Simulation summary

When Zn substituting for Mg (site 3 of 3) in Mg5Y3 (space group Cmmm) (1 in 20) is calculated with r2SCAN, the length of lattice vector a is 7.651 Å, the lattice parameter b is 10.53 Å, the c-axis length is 5.193 Å, the doped-site bond distance d<sub>avg</sub>, averaged over the 14 nearest neighbours is 3.424 Å and the relative variation of the volume per atom is -1.343 %.